Task: estimate the PBE result for a tantalum dopant on a tungsten site (TaW) in NbWSe$_{2}$Te$_{2}$ (P-6m2, hexagonal) (25% Ta-doped) (remark: doubtful).
Answer: density of electronic states g(E) within roughly 0.4 eV on either side of the Fermi level 0.546 states/eV per atom

Task: estimate the PBE result for a neutral carbon monovacancy (VC) in SnCSi$_{6}$ (R3m, rhombohedral) (32-site supercell).
Answer: density of electronic states g(E) within roughly 0.4 eV on either side of the Fermi level 0.217 states/eV per atom